First-principles data

When the CsAsH₂ (010) surface [Cm, No. 8] (8.9 Å thin film) is calculated with DFT (r2SCAN), the specific surface energy is 0.17 J/m².